## CaLaZn (space group I4mm), (110) surface, 12.7 Å film
DFT (r2SCAN) results
average nearest-neighbour interatomic distance: 3.103 Å
distance between the top and bottom atomic planes of the slab: 10.38 Å
shortest interatomic contact: 3.052 Å

## InGeTe3 (space group R-3), atomically thin sheet, 2 layers
HSE06+D3 results
average nearest-neighbour interatomic distance: 2.625 Å
thickness between the outermost atoms: 11.09 Å
mean interlayer distance: 7.293 Å